Calculated properties

| formula | symmetry | theory | remark | E_form [eV per atom] |
|---|---|---|---|---|
| monoclinic Cu₃AlGa₂O₆ | C2/m | DFT-PBEsol | - | -1.62 |
| tetragonal Hf₂PdSb₃ | P4̄m2 | hybrid DFT (HSE06) | - | -0.62 |
| tetragonal Ni₆Ga₄AlTl | I4/mmm | hybrid DFT (HSE06) | - | -0.34 |
| rhombohedral AuCrSe₂ | R3m | DFT (LDA) | doubtful: it includes the strain energy of another functional's geometry | -0.09 |
| cubic ordered ZnSe₀.₂₅S₀.₇₅ | P4̄3m | DFT (r2SCAN) | - | -0.94 |
| rhombohedral ordered Sn₀.₂Ge₀.₈ | R3m | revTPSS | doubtful: it includes the strain energy of another functional's geometry | 0.04 |
| MgCu2GeTeSe3 | Cm | DFT (LDA) | doubtful: it includes the strain energy of another functional's geometry | -0.39 |
| tetragonal HfZrN₂O | I4mm | SCAN+rVV10 | - | -2.48 |
| cubic ScAu₂Zn | Fm3̄m | hybrid DFT (HSE06) | - | -0.64 |
| rhombohedral K₅AuP₂ | R3̄m | hybrid DFT (HSE06) | - | -0.38 |
| TaNiSi | C2/m | DFT (r2SCAN) | - | -0.62 |
| tetragonal MgScRh | I4mm | DFT-PBEsol | - | -0.57 |